When a Ga atom (with a share of the trapped electrons; neighbours O at 1.96, 1.97 and 1.97 Å; nearest metal Zn at 2.41 Å; 2.56 Å from the defect) at interstitial H (charge -1; as a hydroxyl; nearest metals Zn at 2.4 Å, Ga at 2.5 Å, Ga at 2.6 Å, Zn at 2.7 Å and Ga at 3.0 Å) in amorphous Ga-Zn-O with Ga:Zn = 1:1 is calculated with r2SCAN ΔSCF (remark: not checked against measurements; a learned potential made the glass; metals trap two of the electrons; includes a lasting rearrangement of the glass; without the cell's charged background, about 0.2 eV higher per unit of positive charge), the core-level Ga 2p binding-energy shift (relative to its element's mean in the defect-free film) is -0.12 eV.
We ran r2SCAN on Zn₂SnO₄ (P₄₁₂₂) with Sb at 3.12% of the Zn positions and a dopant density of 7.7×10^20 cm^-3 (periodic supercell, dopant charge state q = 0, site next to 4 O, undoped r2SCAN cell parameters, site point group 2, SOC not included) (remark: the same calculation in HSE06 missed its lab check) and found that its calculated change in the band gap on doping (between the host-like band edges) is 0.333 eV.
We ran rev-vdW-DF2 on monolayer GaSe on a polar monolayer of CuBiP2Se6 (√3×√3 on 1×1 cells, rotated by 30°, the polar layer strained to fit, the polar layer's dipole away from GaSe, which lies on its side without the Cu) (remark: not checked against measurements; sensitive to the choice of valence shells) and found that its interlayer binding energy is 16.46 meV/Å² and its interlayer spacing between the facing atomic planes is 3.190 Å.
We ran DD-PBE0 on a substitutional fluorine impurity (F_O) in an amorphous oxide of Ga and Zn in the atomic ratio 5:1 (O site, originally CN = 3 with r(O–Ga) = 1.85, 1.86, 1.96 Å, EC − EF = 0, w.r.t. ½F₂ and ½O₂) (remark: a learned potential made the glass; not checked against measurements; one site in one model; may include the glass's own relaxation; includes a lasting rearrangement of the glass) and found that its formation energy (charge +1) is 0.44 eV.
We ran HSE06 on r2SCAN geometries on an In atom (bonded to 6 O; 2.76 Å from the defect) at interstitial H (charge +1; as a hydroxyl; nearest metals Ga at 2.5 Å, In at 2.6 Å, In at 2.8 Å, In at 2.8 Å and In at 3.1 Å) in amorphous In-Ga-Zn oxide (In:Ga:Zn = 2:3:1) (remark: such values missed their lab check, which had only other elements; a learned potential made the glass) and found that its quadrupole coupling C_Q of ¹¹⁵In is 163 MHz.
We ran rev-vdW-DF2 on the sublimation 1/2 Pb2(hmds)2(OiPr)2(s) → PbC9H25NOSi2(g) (molecular crystal, space group P1̄, Z = 1 in the primitive cell) (remark: this method missed its lab check on differences between like compounds; this functional's sublimation energies depend on the pseudopotentials) and found that its static sublimation energy (no vibrations) is 152.7 kJ/mol and its sublimation enthalpy at 298 K is 149.2 kJ/mol.
When a platinum atom occupying a gallium lattice site in zinc-blende GaAs in F4̄3m, No. 216 (charge-state-specific ground-state geometry) is calculated with HSE06 (remark: the spin is unsure; it may have changed its form), the change in formation energy at +1% strain under uniaxial stress along [110] in the most favourable orientation (charge +1, Fermi level at the valence band top) is -47 meV.
We ran r2SCAN on a Zn atom (neighbours O at 1.94, 1.97 and 2.02 Å; H at 1.68 Å; nearest metal Zn at 2.94 Å; 1.68 Å from the defect) at an O vacancy holding one H (charge +1; as H on metal; the missing O was bonded to 2 In and 2 Zn; nearest metals Zn at 1.9 Å, In at 2.3 Å, Zn at 2.6 Å, In at 2.7 Å and Zn at 3.1 Å) in amorphous In-Zn-O with In:Zn = 1:2 (remark: not checked against measurements; a learned potential made the glass; without the cell's charged background, about 0.2 eV higher per unit of positive charge; with the core hole its sign may differ) and found that its initial-state Zn 1s binding-energy shift (relative to its element's mean in the defect-free film) is 0.77 eV and its initial-state Zn 1s binding-energy shift (relative to the same atom without the defect) is 0.66 eV.